Simulation summary

cubic vanadium chromium manganese silicide VCrMnSi(110) surface (No. 216), 8.0 Å film / DFT-r2SCAN (remark: doubtful) / density of states within about 0.2 eV of the Fermi level 0.535 states/eV per atom / spin polarisation near the Fermi level -22.95 % / largest spin moment on one atom 3.001 μB
In5As3S3 (Pm) / DFT-r2SCAN / lattice constant a 4.188 Å / lattice constant b 12.53 Å / lattice constant c 5.998 Å
triclinic Ga4 Li4 S4 Se3 Te1 (No. 1) / DFT-HSE06 / volume 22.4 Å³/atom
orthorhombic intermetallic Ba2Pt3PdGa4 (No. 21), Pb_Ga (site 2 of 3), 1 in 12 / PET-OMAD-S (machine-learned potential) / substitution energy 0.82 eV
MgTi2Pd4Zn (R-3m), neutral Pd vacancy (14-fold site), 32-atom cell, from the pure elements / DFT-r2SCAN / formation energy 1.77 eV
cubic iridium silicide Ir2Si(111) surface (No. 225), 12.9 Å film / DFT-r2SCAN / surface energy 2.28 J/m2
Ta4CoSi (I422), (100) surface, 9.2 Å film / DFT-r2SCAN / work function 3.55 eV
monoclinic rubidium calcium zinc sulfide Rb2CaZn2S4(010) surface (No. 12), 4.0 Å film / DFT-HSE06 / calculated smallest direct gap 3.496 eV
monoclinic titanium chromium nitride Ti5CrN6(010) surface (No. 12), 13.3 Å film / PET-OMat-S (machine-learned potential) (remark: not the ground state) / surface energy 2.50 J/m2
rhombohedral scandium bismuth telluride Sc2BiTe (No. 166) / BEEF-vdW / density of states within about 0.2 eV of the Fermi level 0.629 states/eV per atom / mean Fermi velocity 4.182 10⁵ m/s / shear modulus (Hill average) 31.05 GPa / Young's modulus (Hill average) 78.27 GPa / elastic constant C11 93.54 GPa / elastic constant C12 28.88 GPa
rhombohedral S1 Se1 Te2 Zn4 (No. 160), Hg_Zn (next to 3 S and 1 Te), 1 in 16 / DFT (LDA) (remark: doubtful: it includes the strain energy of another functional's geometry) / substitution energy 0.73 eV
V5S4 (I4/m), Pd substituting for V (7-fold site), 1 in 15 / DFT-HSE06 (remark: doubtful: it includes the strain energy of another functional's geometry) / substitution energy 1.73 eV